DFT results

At the r2SCAN level, Cr4InAgS8 (F-43m, cubic) shows a particle elongation (Gibbs–Wulff construction) of 1, a flatness of the equilibrium crystal habit of 1, a dominant facet family's share of the equilibrium crystal shape (ECS) area of 58 %, a mean specific surface energy of the Wulff polyhedron of 0.675 J m⁻², an energy of formation for a particle 5 nanometres in size of -0.846 eV/atom and a degree of sphericity of the equilibrium crystal habit of 0.91.

According to r2SCAN, neutral V_O in double perovskite barium gadolinium niobate (I4/m, tetragonal) has a change in net spin moment caused by a single vacancy of 2 Bohr magnetons.

According to r²SCAN+rVV10, AlZn3Zr2 (R-3m, rhombohedral) has a ΔEf of -0.45 eV/atom.

According to r2SCAN, RhSm2Ge3 (Fmmm, orthorhombic) has a ΔEf of -0.93 eV/atom.

According to r²SCAN+rVV10, the (0001) surface plane of thallium hafnium bromide (Tl2HfBr6) (R-3, rhombohedral) has a CBM depth below vacuum (semi-local functional) of 3.58 eV and a semilocal IP of 6.94 eV.

At the r²SCAN+rVV10 level, AgZn3InS5 (P1) shows a G of 25 GPa and a Young's modulus E of 67 GPa.

At the r2SCAN level, ZrSc8N6 (R-3, rhombohedral) shows a total magnetic moment per atom of 0.00 Bohr magnetons per atom.

At the r²SCAN+rVV10 level, Sc4C (P-3m1, trigonal) shows a ΔEf of -0.27 eV/atom.

At the DD-r²SCANH with spin-orbit coupling level, Cs5AsS4Cl2 (Amm2, orthorhombic) shows a theoretical band gap of 5.03 eV.

At the r²SCAN+rVV10 level, Sn2GeF8 (C2/m, monoclinic) shows a theoretical band gap of 4.14 eV.

According to r²SCANh, In7YSi8O28 (C2, monoclinic) has a total magnetic moment per atom of 0.00 Bohr magnetons per atom.

According to r²SCAN+U+rVV10, MnRh2O4 (Fd-3m) has a density ρ of 6.76 g/cc and an energy relative to competing phases of 0 meV atom⁻¹.

According to r2SCAN, Cu3Pd2Ca (P6/mmm, hexagonal) has a V/N of 15.9 Å³/atom.

According to HSE06, MoLaO4 (C2/c, monoclinic) has a theoretical band gap of 1.43 eV.

Measurements on Ba2MgSi2O7 (phase not stated) find a density of 4.26 g/cm³ (Eu-doped). According to HSE06, barium magnesium disilicate (Ba2MgSi2O7) (P-421m, tetragonal) has a theoretical minimum direct band gap of 6.37 eV, a density ρ of 4.24 g/cc and an energy relative to competing phases of -20 meV atom⁻¹.

At the r²SCANh level, Ta8Lu7HoO32 (C2, monoclinic) (remark: 4f moments left out) shows a total magnetic moment per atom of 0.00 Bohr magnetons per atom.

At the r2SCAN level, Ce5CO4 (I4/m, tetragonal) shows a G of 76 GPa and a Young's modulus E of 183 GPa.

At the r2SCAN level, In3Te2 (R-3m) shows a total magnetic moment per atom of 0.00 Bohr magnetons per atom.

According to r2SCAN, Ca2Pt3Ga (R-3m) has a total magnetic moment per atom of 0.00 Bohr magnetons per atom.

According to r2SCAN, LiCaAlN2 (P21/c) has a G of 97 GPa and a Young's modulus E of 228 GPa.

At the r2SCAN level, the (151) surface plane of Sn7Ni2Gd2Ca (Cmmm, orthorhombic) (remark: on (151), next to Gd and Ni) shows a r2SCAN energy of H2 fragments coadsorbed on neighboring sites of -0.06 eV.

According to r²SCAN+rVV10, a neutral S vacancy in Cu2CdSiS4 (Pmn21) (S-rich) has a formation energy of 2.86 eV.

According to r2SCAN, TiMg7Pr24 (P4/mmm, tetragonal) (remark: 4f moments left out) has a max. atomic moment of 1.66 Bohr magnetons, a magnetization of 0.00 T, a magnitude of the spin polarization at the Fermi level of 0.00 % and an E(lowest non-FM order) − E(FM) of -43 meV per magnetic atom.

According to r2SCAN, Sc4Ge3 (I-43d, cubic) has a total magnetic moment per atom of 0.00 Bohr magnetons per atom.

According to r²SCAN+rVV10, neutral V_O in GaN5O14 (C2, monoclinic) (O-rich) has a formation energy of 0.60 eV.

At the r²SCAN+U+rVV10 level, Cs3Fe2Cl9 (P-3m1) shows a G of 13 GPa and a Young's modulus E of 32 GPa.

According to r²SCAN+rVV10, the (10-2) surface plane of Sn2Ba3S7 (P21/c, monoclinic) has a γ_surf of 0.56 J m⁻².

According to r²SCAN, against HSE06's band edges, interstitial Fe in Ge3SiO8 (P3221) has a donor energy level below the bottom of the conduction band of 1.67 eV, an EA − EV of 4.98 eV and an energy separation between the deepest defect level and the nearest band edge of 1.98 eV.

At the r2SCAN level, the (0001) surface of Nd2Co13Ru4 (R3m) shows a γ_surf of 2.06 J m⁻².

At the HSE06 level, Ba16Al31BO64 (P1) shows a theoretical band gap in the presence of spin-orbit coupling of 5.65 eV.

According to r2SCAN, a dilute Pb solute in ScZr5N4 (C2/m) has a solution energy of Pb on the Zr site of 2.78 eV, a Zr-site substitutional solution enthalpy of Pb at solute saturation of 3.45 eV and a change in supercell volume on replacing one zirconium atom with lead of 4.2 Å^3.

According to r2SCAN, the (010) surface plane of AgMg2Eu (Cmcm, orthorhombic) has a γ_surf of 0.71 J m⁻².